First-principles data

HSE gives Al on Zr's site next to a vacancy of O in monoclinic ZrO2 (P21/c) (charge 0, spin 1/2, on the O site with 3 Zr at a mean 2.09 Å, about C1 symmetry, nucleus: Zr with 6 O at 2.04 to 2.26 Å, with the most spin) (remark: hardly checked against measurements for such a metal; much of the isotropic part may be the PAW potential's error; the isotropic part is numerically unsure by about 3 MHz; the orbital term is left out, and may be large; the isotropic part lacks core polarization) a ⁹¹Zr hyperfine interaction tensor eigenvalue closest to zero of -71.1 MHz, a zirconium-91 principal hyperfine coupling (intermediate in magnitude) of -84.5 MHz and a largest-magnitude principal value of the ⁹¹Zr hyperfine tensor of -123 MHz. HSE gives the Ta-vacancy pair (TaHf–VO) in HfZrO₄ (Pc) (polar orthorhombic phase, Hf and Zr in alternate (001) planes, charge -2, spin 1/2, on the O site with 1 Hf and 2 Zr at a mean 2.11 Å, about C1 symmetry, nucleus: Zr with 6 O at 2.16 to 2.46 Å and 1 Ta at 2.83 Å, 2.83 Å from the atom with the most spin) (remark: hardly checked against measurements for such a metal; the isotropic part is numerically unsure by about 3 MHz; the isotropic part lacks core polarization) a ⁹¹Zr hyperfine interaction tensor eigenvalue closest to zero of 13.2 MHz, a zirconium-91 principal hyperfine coupling (intermediate in magnitude) of 20.2 MHz and a largest-magnitude principal value of the ⁹¹Zr hyperfine tensor of 28.3 MHz. HSE gives the Sn-Zr pair (SnSi–ZrSi) in α-quartz SiO₂ (P3₂21) (charge +1, spin 1/2, about C1 symmetry, nucleus: Zr with 6 O at 1.89 to 2.74 Å, part of the defect, 2.33 Å from the atom with the most spin) (remark: the isotropic part is numerically unsure by about 3 MHz; the isotropic part lacks core polarization) a ⁹¹Zr hyperfine interaction tensor eigenvalue closest to zero of 11.9 MHz, a zirconium-91 principal hyperfine coupling (intermediate in magnitude) of 12.1 MHz and a largest-magnitude principal value of the ⁹¹Zr hyperfine tensor of 12.6 MHz. HSE predicts that the Hf-Zr pair (HfAl–ZrAl) in α-Al₂O₃ (charge -1, spin 1/2, about C1 symmetry, nucleus: Zr with 6 O at 2.08 to 2.23 Å, part of the defect and with the most spin) (remark: hardly checked against measurements for such a metal; much of the isotropic part may be the PAW potential's error; the isotropic part is numerically unsure by about 3 MHz; the orbital term is left out, and may be large; the isotropic part lacks core polarization) has a ⁹¹Zr hyperfine interaction tensor eigenvalue closest to zero of 5.41 MHz, a zirconium-91 principal hyperfine coupling (intermediate in magnitude) of 24.8 MHz and a largest-magnitude principal value of the ⁹¹Zr hyperfine tensor of 52.4 MHz.